At the r2SCAN level, S at the Σ19 (331) symmetric tilt boundary about the [1-10] axis in fcc Cu (Cu-site substitution, d = 0.9 Å from the GB plane, GB area per solute 1.11 nm²) (remark: this method missed its lab check) shows a ΔE_seg (bulk Cu substitutional reference, negative = exothermic segregation) of -0.65 eV.
At the ωB97M(2)//PBE0-D3(BJ) level, the gas-phase reaction AlMe3(OMe2) → AlMe3 + Me2O (remark: this method missed its lab check) shows a BDE at 298 K of 82.7 kJ mol⁻¹.
At the RPBE//rev-vdW-DF2 level, the reaction CH3OH* → CH3* + OH* on Si-terminated MnP-type RhSi(011) (axes b < a < c) (remark: not checked against measurements) shows a ΔE of reaction with adsorbates at infinite separation of -1.80 eV.
At the r2SCAN level, a N–F defect pair (N(i)–F(O)) in baddeleyite-type hafnium(IV) oxide (0 charge state, on the oxygen site with 3 hafnium neighbors between 2.04 and 2.14 Å) shows a QTAIM charge of a single O atom 3.0 Å away from the defect centre of -1.36 e, a QTAIM charge of a single O atom 3.1 Å away from the defect centre of -1.28 e, a QTAIM charge of a single O atom 3.2 Å away from the defect centre of -1.28 e, a QTAIM charge of a single Hf atom 3.6 Å away from the defect centre of 2.65 e, an avg. Bader charge (2 O sites, 3.8 Å from defect center) of -1.33 e and a QTAIM charge of a single O atom 4.2 Å away from the defect centre of -1.28 e.